| Compound | Symmetry | System | Method | Remark | Result |
|---|---|---|---|---|---|
| Zn₃SSeTe | P3m1, no. 156 | (112̄0) biaxial strain, ε = +1.5% | SevenNet-l3i5 (machine-learned potential) | - | energy difference ΔE with respect to the unstrained lattice 2.866 meV/atom; average in-plane normal stress (+ tensile, − compressive) 1.261 GPa |
| Cd$_2$Bi$_2$Te$_5$ | P-3m1 | uniaxial [1-100] strain of +1.5% | rev-vdW-DF2 | - | energy difference ΔE with respect to the unstrained lattice 0.688 meV/atom; σ (uniaxial, tension positive) 0.452 GPa |
| TlBiMo$_2$O$_6$ | Pmm2 | (100) biaxial strain, ε = +3% | r2SCAN+rVV10 | doubtful | energy difference ΔE with respect to the unstrained lattice 22.67 meV/atom |
| ordered Mg$_{0.25}$Cd$_{0.25}$Zn$_{0.5}$O | P3m1 | uniaxial [11-20] strain of -1% | PET-OMAD-S (machine-learned potential) | - | energy difference ΔE with respect to the unstrained lattice 0.378 meV/atom; σ (uniaxial, tension positive) -0.950 GPa |
| ordered Hf$_{0.5}$Ti$_{0.5}$O$_2$ | Pnc2 | (001) biaxial strain, ε = +1.2% | MACE-MPA-0 (machine-learned potential) | - | energy difference ΔE with respect to the unstrained lattice 3.382 meV/atom; average in-plane normal stress (+ tensile, − compressive) 3.907 GPa |
| TiNbMo$_2$ | Imm2 | (001) biaxial strain, ε = +0.8% | PET-OMat-S (machine-learned potential) | - | energy difference ΔE with respect to the unstrained lattice 1.612 meV/atom; average in-plane normal stress (+ tensile, − compressive) 1.853 GPa |
| SiO$_2$ | Ima2 | (001) biaxial strain, ε = +0.5% | PBE+D3 | - | energy difference ΔE with respect to the unstrained lattice 0.150 meV/atom; average in-plane normal stress (+ tensile, − compressive) 0.619 GPa |
| Ca$_2$FeO$_3$Cl | - | isolated sheet, ε$_{biax}$ = +1% in plane | SevenNet-0 (machine-learned potential) | - | energy difference ΔE with respect to the unstrained lattice 1.791 meV/atom; mean in-plane stress (σ$_{xx}$ + σ$_{yy}$)/2 (negative in compression) 2.620 N/m |
| ScNbSi | Fmmm | +0.75% shear strain between [001] and [010] | PET-OMAD-S (machine-learned potential) | - | energy difference ΔE with respect to the unstrained lattice 0.197 meV/atom; τ$_{shear}$ 0.472 GPa |
| ordered Zn$_{0.5}$Cd$_{0.5}$Ge$_{0.5}$Si$_{0.5}$O$_3$ | R3 | uniaxial [0001] strain of +2% | DFT-r2SCAN | - | energy difference ΔE with respect to the unstrained lattice 1.972 meV/atom; σ (uniaxial, tension positive) 3.200 GPa |
| ordered AlP$_{0.5}$As$_{0.5}$ | P3m1 | (0001) biaxial strain, ε = +1% | GFN1-xTB (tight binding) | - | energy difference ΔE with respect to the unstrained lattice 1.851 meV/atom; average in-plane normal stress (+ tensile, − compressive) 1.370 GPa |
| ordered AlAs$_{0.5}$Sb$_{0.5}$ | P-4m2 | +2% (001) biaxial strain, out-of-plane dimension fixed | DFT-r2SCAN | - | energy difference ΔE with respect to the unstrained lattice 9.108 meV/atom; average in-plane normal stress (+ tensile, − compressive) 2.695 GPa |